Simulation summary

The (V_N–Mg_Si) defect complex in β-silicon nitride (net charge -2, electron spin 1/2, host N site with 3 bonds to Si averaging 1.73 Å, symmetry close to Cs) was studied in DD-PBE0 on HSE06 geometries, where its net spin on all the Mg atoms equals 0.08 electrons, its net spin on all the N atoms equals 0.28 electrons and its net spin on all the Si atoms equals 0.64 electrons.
Within HSE06, N on O's site next to a vacancy of Mg in MgO (Fm-3m) (charge -2, spin 1/2, about C4v symmetry) is found to have a net spin on all the Mg atoms of 0.06 electrons, a net spin on all the N atoms of 0.85 electrons and a net spin on all the O atoms of 0.10 electrons.
Mg_Si in diamond cubic silicon (q = 0, S = 1, approx. C3v) was studied in r2SCAN on HSE06 geometries, where its net spin on all the Mg atoms equals 0.20 electrons and its net spin on all the Si atoms equals 1.80 electrons.